Calculated properties

Pt-for-Mo substitution in amorphous Mo2C, avg. over sites by PBEsol on r2SCAN geometries (remark: not checked against measurements; a learned potential made the glass; sites were chosen for an easy hop of the host's atom) => migration energy for exchange with a neighbouring Mo vacancy 0.76 eV
F-covered Si(100)-p(2×1) with all dimers doubly occupied (one F per dimer Si), N atom (bonded to 2 C and Hf, and to Si of the surface) of intact adsorbed HfCp(NMe2)3, surface coverage 0.85 nm⁻² by PBEsol ΔSCF on r2SCAN+rVV10 geometries (remark: not checked against measurements; partly dissociated, with a bond stretched by over 18%; at best metastable, as a reacted form is lower) => core-level N 1s binding-energy shift relative to N bonded to 2 C and Hf in gaseous HfCp(NMe2)3, a mean over 3 such atoms 1.93 eV
(101)-oriented α-cristobalite SiO2 with surface fluorine at an areal density of 4.9 × 10¹⁴ cm⁻², one impact of a neutral 25 eV Ar atom, θ = 0°, impact point 0.1 Å from the uppermost Si atom, impact parameter 0.72 Å to an F at +1.3 Å and 0.10 Å to an Si at −0.1 Å relative to the top, Ts = 0 K, depth positive below the highest host atom, negative above by r2SCAN molecular dynamics (remark: one trajectory, not a mean) => slab kinetic energy at 1.2 fs 0.00 eV, slab kinetic energy at 7.1 fs 0.00 eV, slab kinetic energy at 13 fs 0.06 eV, slab kinetic energy at 20.4 fs 3.91 eV, slab kinetic energy at 30.8 fs 13.05 eV, slab kinetic energy at 44.4 fs 12.11 eV
the gas-phase silylation Al(CH3)2Cl + Si2Cl6 → Al(SiCl3)(CH3)Cl + SiCl3CH3 by transition-state theory with Eckart tunneling on r2SCAN-D4//ωB97X-D3(BJ) (remark: not checked against measurements) => log10 rate constant (cm3 molecule-1 s-1, 100 °C, high-P limit) -31.3, log10 rate constant (cm3 molecule-1 s-1, 200 °C, high-P limit) -28.1, log10 rate constant (cm3 molecule-1 s-1, 300 °C, high-P limit) -26.0, log10 rate constant (cm3 molecule-1 s-1, 400 °C, high-P limit) -24.4
single Sn atom adsorbed at an A-type, square-microfaceted step of Co(0001) by transition-state theory on RPBE (remark: the same calculation in r2SCAN+rVV10 missed its lab check on barriers) => per-path rate constant for interlayer hopping down the step at 25 °C 4600 s⁻¹, per-path rate constant for interlayer hopping down the step at 100 °C 200000 s⁻¹, per-path rate constant for interlayer hopping down the step at 250 °C 1.5e+07 s⁻¹, per-path rate constant for interlayer hopping down the step at 400 °C 1.7e+08 s⁻¹
reaction Ru(cymene)(chd)* → Ru(cymene)* + chd* on Ru(0001) precovered with 10.1 H per nm², 1.59 nm² cell, chd: 1,3-cyclohexadiene, cymene: p-cymene by r2SCAN+rVV10//rev-vdW-DF2 (remark: the same calculation in rev-vdW-DF2 missed its lab check on clean surfaces' barriers; the layer rearranges into a higher form than its reference, and a lower one may exist; the search may have missed a lower arrangement of the layer; the path may rise further; any barrier to entering the layer is left out; only an estimate, as no saddle converged) => transition-state energy referenced to the vapour-phase reactant -0.52 eV
hydroxylated anatase TiO2(001), with 4.7 terminal OH per nm², O atom (bonded to O and 3 Ti of the surface) of adsorbed atomic O, coverage 0.78 per nm² by r2SCAN on r2SCAN+rVV10 geometries (remark: the real surface's full reconstruction is left out; a bond of the surface opens; less sure, as electrons probably drifted into a level that the hole pulls down) => final-state partial charge on O from Bader analysis, including the charge of the core hole -0.41 e, screening electrons gained by the adsorbate with the core hole (Bader count, which overstates charge transfer) 0.75
α-Al2O3 in R-3c, #167, point defect Mn_Al, charge +1, spin 3/2, about C3 symmetry, nucleus: Al with 6 O at 1.85 to 1.97 Å, 3.49 Å from the atom with the most spin, mean of 3 alike by HSE06 (remark: the sign means little, as η is near 1) => ²⁷Al nuclear quadrupole coupling constant (NQCC) 2.38 MHz, EFG asymmetry parameter η 0.92
slab model of the orthorhombic Pca21 Hf0.5Zr0.5O2 (001) surface (free-standing, 6 cation layers), c is the polar axis, cation planes alternate between Hf and Zr, top and bottom surfaces each gain 2 NH3 per cell (26 Å²), face names follow the as-cut polarization by one-shot HSE06 on r2SCAN+rVV10 orbitals and geometries (remark: not checked against measurements; the film left that phase as it relaxed, and what it became depends on the search) => slab energy in excess of the bulk crystal and free NH3 at 0 K, divided by the total area of both surfaces 0.550 J m⁻², energy with respect to the bulk monoclinic (P21/c) phase and isolated NH3 at 0 K 217.9 meV per cation
monoclinic ZrO2 in P2_1/c, #14, point defect Mn_Zr, charge -1, spin 2, about C1 symmetry, nucleus: Zr with 7 O at 2.06 to 2.31 Å, 3.3 Å from the atom with the most spin by r2SCAN on HSE06 geometries => local spin population from Voronoi analysis 0.007 electrons
CNH on the Al/Ru-terminated (110) surface of RuAl by optB88-vdW//rev-vdW-DF2 (remark: the same calculation in rev-vdW-DF2 missed its lab check) => E_f [CH4(g)/NH3(g)/H2(g) reference] 1.31 eV
Si2CN4 in Aea2, #41, point defect Rh_C, μ_Rh − μ_Rh(elemental) = 0 eV, μ_C − μ_C(elemental) = 0 eV by r2SCAN with HSE06 band edges (remark: the host itself is unstable; the chemical potentials are unsure; not converged with the cell's size; the defect may not keep this charge in a larger cell; not checked against measurements) => E_form at the VBM (q = +2) 4.28 eV
Si0.5Ge0.5(001)/SiO2 interface with Si0.5Ge0.5 pseudomorphically strained to Si, Si dangling bond (backed by two Si and one Ge, a centre of the Pb family) near the interface, 0.9 Å into the Si0.5Ge0.5 from interface 1, total charge 0, reaction: Si-H → bare Si + H in a nearby bond by HSE06 (remark: one path at one site in one model; the products have a lower arrangement; this method missed its lab check) => energy of reaction (final minus initial state) 1.95 eV
bond scission in adsorbed CH3F yielding CH3* + F* on the Si/Ti-terminated (131) plane of the C54 polymorph of TiSi2 (Miller indices for a < b < c) by harmonic transition-state theory on RPBE//rev-vdW-DF2 (remark: a structure isn't fully relaxed) => base-10 logarithm of the forward reaction rate constant in s⁻¹ at 200 °C 10.0, base-10 logarithm of the forward reaction rate constant in s⁻¹ at 300 °C 10.7, base-10 logarithm of the forward reaction rate constant in s⁻¹ at 400 °C 11.2, log10 of the reverse rate coefficient in s⁻¹ per surface site at 300 °C, for unit coverages of the reacting species -7.3, log10 of the reactive sticking probability at 300 °C -1.9
amorphous HfO2 on amorphous InGa3Zn2O8, In atom (bonded to 4 O at 2.06 to 2.49 Å and 1 N at 2.17 Å; bonded to the added N; 6.0 Å into the amorphous InGa3Zn2O8 from the other interface) at an O vacancy with added N (charge 0; spin moment 1 μB; 6.4 Å into the amorphous InGa3Zn2O8 from the interface) in a stack by HSE06 (remark: one small model of the interface) => indium partial atomic charge (IAO scheme, ground state) 1.19 e
H-covered Ge(001)-2×1, reaction Si2H6(g) + H* → Si2H5* + H2(g) (exchange with a surface group; the molecule's Si atom gives one of its own H atoms to the leaving group, and takes the surface's) at a surface Sn atom next to Ge, 2.56 nm² surface cell by ωB97M-V//r2SCAN+rVV10 (remark: not checked against measurements) => E_ads before reaction (negative = bound) -0.47 eV, E_rxn (separated products vs. separated reactants) -0.52 eV, E(adsorbed products) − E(separated reactants), before desorption -0.60 eV, desorption energy E_des (gaseous product) 0.08 eV